{"compound": "rhombohedral Pt-Cu-Ag compound Pt8Cu3Ag5", "space_group": "R-3m", "method": "r2SCAN+rVV10", "bulk modulus B_0 [GPa]": 204}
{"compound": "rhombohedral SrCd2As6O18", "space_group": "R-3m", "method": "r2SCAN+rVV10", "bulk modulus B_0 [GPa]": 145}
{"compound": "triclinic MgV3O6 (magnesium vanadium oxide)", "space_group": "P1", "method": "r2SCAN+U+rVV10", "bulk modulus B_0 [GPa]": 149}
{"compound": "orthorhombic YTcN2 (yttrium technetium nitride)", "space_group": "Pnma", "method": "r²SCAN", "bulk modulus B_0 [GPa]": 228}
{"compound": "orthorhombic La2Cu2O5 (lanthanum copper oxide)", "space_group": "Pbam", "method": "r2SCAN+U", "bulk modulus B_0 [GPa]": 133}
{"compound": "tetragonal NaAc5Se8 (sodium actinium selenide)", "space_group": "I-4", "method": "r2SCAN+rVV10", "bulk modulus B_0 [GPa]": 58}
{"compound": "CaCuGa", "space_group": "Pnma", "method": "r²SCAN", "bulk modulus B_0 [GPa]": 62}
{"compound": "D024 ZrPd3", "space_group": "P63/mmc", "method": "r²SCAN", "bulk modulus B_0 [GPa]": 187}
{"compound": "monoclinic Li4CdZnIn4Se4S6", "space_group": "P2_1/m", "method": "r²SCAN", "bulk modulus B_0 [GPa]": 37}
{"compound": "orthorhombic HgMo4S8 (mercury molybdenum sulfide)", "space_group": "Cmc2_1", "method": "r²SCAN", "bulk modulus B_0 [GPa]": 25}
{"compound": "rhombohedral LaNd2O4 (lanthanum neodymium oxide)", "space_group": "R-3m", "method": "r²SCAN", "bulk modulus B_0 [GPa]": 132}
{"compound": "LiCo2Ni6Ga9As2", "space_group": "P2/m", "method": "PBEsol", "bulk modulus B_0 [GPa]": 135}